Computed values

MoTeSe (space group P-3m1); r2SCAN+rVV10; E_exf: 23.1 meV/Å²
RhCaBa2 (space group Immm); r2SCAN+rVV10; E_exf: 31.2 meV/Å²
InGeSe (space group R-3m); vdW-DF3-opt2; E_exf: 17.7 meV/Å²
CuSbS3 (space group R-3); r2SCAN+rVV10; E_exf: 20.8 meV/Å²